First-principles data

[hybrid DFT (HSE06)] Pd8TiV3 in C2/m, monoclinic (remark: doubtful: it includes the strain energy of another functional's geometry): formation energy per atom = -0.43 eV/atom
[HSE06+D3(BJ)] ZrW2O8 in P-3m1 (remark: doubtful: it includes the strain energy of another functional's geometry): formation energy per atom = -2.41 eV/atom
[DFT (r2SCAN)] Cu2HfS3 in P2_1/m, monoclinic: formation energy per atom = -1.05 eV/atom
[TM] Br6Tl2Zr in C2/m, monoclinic (remark: doubtful: it includes the strain energy of another functional's geometry): formation energy per atom = -1.37 eV/atom
[r²SCAN+rVV10] mullite-type Bi2Fe4O9 (remark: not the ground state; doubtful: it includes the strain energy of another functional's geometry): formation energy per atom = -1.51 eV/atom
[DFT (PBEsol)] Co4Hf4InIr4Zn3 in P-43m, cubic: formation energy per atom = -0.51 eV/atom
[DFT-LDA] Mg6SnO8 in Fm-3m (remark: doubtful: it includes the strain energy of another functional's geometry): formation energy per atom = -2.79 eV/atom
[DFT (r2SCAN)] Cs2PbS4Zn2 in C2/m, monoclinic: formation energy per atom = -1.09 eV/atom
[PET-OMat-S (machine-learned potential)] C4HfNY4 in I4/m, tetragonal: formation energy per atom = -0.54 eV/atom
[r²SCAN+SOC] AsBa2GaPd6 in R-3m, rhombohedral (remark: doubtful: it includes the strain energy of another functional's geometry): formation energy per atom = -0.71 eV/atom
[DFT (PBEsol)] Pb3SSe2 in C2/c, monoclinic: formation energy per atom = -0.54 eV/atom
[WC] AsGa2Ti6 in P-62m, hexagonal (remark: doubtful: it includes the strain energy of another functional's geometry): formation energy per atom = -0.58 eV/atom
[r²SCAN+D3(BJ)-ATM+SOC] Au2Ba5Sr2 in P-3m1, trigonal (remark: doubtful: it includes the strain energy of another functional's geometry): formation energy per atom = -0.30 eV/atom
[DFT (r2SCAN)] Fe2Co2Ni3Au5 in Cm: formation energy per atom = 0.11 eV/atom
[BLYP] Cu5PtSc6 in Cmmm, orthorhombic (remark: doubtful: it includes the strain energy of another functional's geometry): formation energy per atom = -0.53 eV/atom
[PET-MAD-S 1.6 (machine-learned potential)] AgCuGeSe3 in Cc, monoclinic: formation energy per atom = -0.25 eV/atom